Computed values

## La-Ni-Sn compound La₈NiSn₂ in C2/m
DFT-r2SCAN results
interband ε_2 at 3 eV: 14
interband ε_2 at 5 eV: 5.5

## Mg-Au-Ga compound Mg₃Au₄Ga₂ in C2/m
DFT-r2SCAN results
interband ε_2 at 3 eV: 12
interband ε_2 at 5 eV: 3.6

## Fr3P in P63/mmc
r2SCAN+rVV10 results
interband ε_2 at 0.5 eV: 2.4
interband ε_2 at 0.75 eV: 5.3
interband ε_2 at 1 eV: 6.4
interband ε_2 at 1.25 eV: 5.6
interband ε_2 at 1.5 eV: 4.1
interband ε_2 at 2 eV: 4.4

## Pr-Bi compound Pr₅Bi₃ in P6₃/mcm
r2SCAN+rVV10 results
interband ε_2 at 0.5 eV: 25
interband ε_2 at 0.75 eV: 12
interband ε_2 at 1 eV: 11
interband ε_2 at 1.25 eV: 15
interband ε_2 at 1.5 eV: 17
interband ε_2 at 2 eV: 11

## Sc-Zr-Pt compound Sc₃ZrPt₁₂ in P4/mmm
DFT-r2SCAN results
interband ε_2 at 0.5 eV: 16
interband ε_2 at 0.75 eV: 24
interband ε_2 at 1 eV: 18
interband ε_2 at 1.25 eV: 18
interband ε_2 at 1.5 eV: 20
interband ε_2 at 2 eV: 34

## Ca4Cu2Ga3 in C2/m
DFT-r2SCAN results
interband ε_2 at 3 eV: 6.4
interband ε_2 at 5 eV: 5.2

## La-Mg-Pd-Zn compound LaMgPdZn₂ in Imm2
DFT-r2SCAN results
interband ε_2 at 3 eV: 8.4
interband ε_2 at 5 eV: 5.1

## calcium magnesium copper silicide CaMg₂Cu₂Si₂ in R-3m
DFT-r2SCAN results
interband ε_2 at 3 eV: 19
interband ε_2 at 5 eV: 7.0

## Ba-Ag-Au-In compound Ba₂AgAu₃In₄ in P-4m2
DFT-r2SCAN results
interband ε_2 at 3 eV: 5.6
interband ε_2 at 5 eV: 5.9

## Tm-Rh-Al compound TmRhAl in Pnma
DFT-r2SCAN results
interband ε_2 at 0.5 eV: 57
interband ε_2 at 0.75 eV: 41
interband ε_2 at 1 eV: 36
interband ε_2 at 1.25 eV: 33
interband ε_2 at 1.5 eV: 28
interband ε_2 at 2 eV: 14

## SrMg2Ga in Cmcm
DFT-r2SCAN results
interband ε_2 at 3 eV: 7.2
interband ε_2 at 5 eV: 2.7

## rhodium platinum silicide RhPt₃Si₄ in Pm
DFT-r2SCAN results
interband ε_2 at 3 eV: 18
interband ε_2 at 5 eV: 13

## MgZn2-type ErOs₂
DFT-r2SCAN results
interband ε_2 at 0.5 eV: 82
interband ε_2 at 0.75 eV: 60
interband ε_2 at 1 eV: 46
interband ε_2 at 1.25 eV: 34
interband ε_2 at 1.5 eV: 36
interband ε_2 at 2 eV: 35

## Sc-Pt-Ga compound Sc₅PtGa₄ in P4/mmm
DFT-r2SCAN results
interband ε_2 at 3 eV: 14
interband ε_2 at 5 eV: 10

## tungsten carbide W₂C in Pnnm
DFT-r2SCAN results
interband ε_2 at 0.5 eV: 60
interband ε_2 at 0.75 eV: 50
interband ε_2 at 1 eV: 38
interband ε_2 at 1.25 eV: 36
interband ε_2 at 1.5 eV: 30
interband ε_2 at 2 eV: 20

## Au-Zn-Al-Sn compound Au₄Zn₂AlSn in R-3m
DFT-r2SCAN results
interband ε_2 at 0.5 eV: 147
interband ε_2 at 0.75 eV: 78
interband ε_2 at 1 eV: 35
interband ε_2 at 1.25 eV: 20
interband ε_2 at 1.5 eV: 16
interband ε_2 at 2 eV: 13

## Zr-Ta-Ru compound Zr₂TaRu in Imm2
DFT-r2SCAN results
interband ε_2 at 3 eV: 19
interband ε_2 at 5 eV: 14

## Sc₆NS₅ in C2/m
DFT-r2SCAN results
interband ε_2 at 3 eV: 1.6
interband ε_2 at 5 eV: 6.4

## yttrium magnesium tin carbide Y₂MgSnC in P4/mmm
DFT-r2SCAN results
interband ε_2 at 0.5 eV: 17
interband ε_2 at 0.75 eV: 17
interband ε_2 at 1 eV: 16
interband ε_2 at 1.25 eV: 16
interband ε_2 at 1.5 eV: 14
interband ε_2 at 2 eV: 16

## La2Ni3PdSb4 in P-4m2
DFT-r2SCAN results
interband ε_2 at 0.5 eV: 57
interband ε_2 at 0.75 eV: 46
interband ε_2 at 1 eV: 24
interband ε_2 at 1.25 eV: 19
interband ε_2 at 1.5 eV: 18
interband ε_2 at 2 eV: 16

## Sn₃AsP₂ in I4/mmm
DFT-r2SCAN results
interband ε_2 at 0.5 eV: 4.1
interband ε_2 at 0.75 eV: 1.8
interband ε_2 at 1 eV: 1.5
interband ε_2 at 1.25 eV: 1.7
interband ε_2 at 1.5 eV: 4.5
interband ε_2 at 2 eV: 47

## Mg-Ru-Sn compound MgRuSn₄ in I4/mcm
DFT-r2SCAN results
interband ε_2 at 0.5 eV: 12
interband ε_2 at 0.75 eV: 19
interband ε_2 at 1 eV: 24
interband ε_2 at 1.25 eV: 34
interband ε_2 at 1.5 eV: 36
interband ε_2 at 2 eV: 28

## barium palladium germanide Ba₄Pd₃Ge in Pmm2
DFT-r2SCAN results
interband ε_2 at 3 eV: 11
interband ε_2 at 5 eV: 4.4

## Pd-Au-Sn compound Pd₂Au₃Sn₂ in C2/m
DFT-r2SCAN results
interband ε_2 at 0.5 eV: 95
interband ε_2 at 0.75 eV: 78
interband ε_2 at 1 eV: 49
interband ε_2 at 1.25 eV: 37
interband ε_2 at 1.5 eV: 27
interband ε_2 at 2 eV: 15

## La-Au-Al compound La₂Au₇Al₁₂ in P-3
DFT-r2SCAN results
interband ε_2 at 0.5 eV: 60
interband ε_2 at 0.75 eV: 45
interband ε_2 at 1 eV: 36
interband ε_2 at 1.25 eV: 30
interband ε_2 at 1.5 eV: 28
interband ε_2 at 2 eV: 25

## Ba2InGa3Ge4 in P-4m2
DFT-r2SCAN results
interband ε_2 at 0.5 eV: 27
interband ε_2 at 0.75 eV: 27
interband ε_2 at 1 eV: 19
interband ε_2 at 1.25 eV: 15
interband ε_2 at 1.5 eV: 19
interband ε_2 at 2 eV: 22

## La-Ir-In compound La₈IrIn₂ in C2/m
DFT-r2SCAN results
interband ε_2 at 0.5 eV: 71
interband ε_2 at 0.75 eV: 53
interband ε_2 at 1 eV: 40
interband ε_2 at 1.25 eV: 35
interband ε_2 at 1.5 eV: 33
interband ε_2 at 2 eV: 23

## V-Pt-Ag compound VPt₂Ag in P4/mmm
DFT-r2SCAN results
interband ε_2 at 0.5 eV: 85
interband ε_2 at 0.75 eV: 57
interband ε_2 at 1 eV: 42
interband ε_2 at 1.25 eV: 37
interband ε_2 at 1.5 eV: 30
interband ε_2 at 2 eV: 30

## Nb-Cr-Ru compound Nb₅Cr₄Ru in P4/mmm
DFT-r2SCAN results
interband ε_2 at 0.5 eV: 56
interband ε_2 at 0.75 eV: 31
interband ε_2 at 1 eV: 30
interband ε_2 at 1.25 eV: 28
interband ε_2 at 1.5 eV: 30
interband ε_2 at 2 eV: 34

## Sc12Ni5In in Immm
DFT-r2SCAN results
interband ε_2 at 3 eV: 12
interband ε_2 at 5 eV: 5.9

## hafnium titanium carbide Hf₂Ti₂C₃ in C2/m
DFT-r2SCAN results
interband ε_2 at 3 eV: 12
interband ε_2 at 5 eV: 8.9

## Y-Pd-Al compound Y₅PdAl₄ in P4/mmm
DFT-r2SCAN results
interband ε_2 at 0.5 eV: 27
interband ε_2 at 0.75 eV: 25
interband ε_2 at 1 eV: 35
interband ε_2 at 1.25 eV: 29
interband ε_2 at 1.5 eV: 32
interband ε_2 at 2 eV: 26